Ba2CuAgCd2S5 (space group Cm), +2.25% biaxial strain in the (001) plane, other dimensions held / DFT (PBEsol) / computed band gap E$_g$: 0.89 eV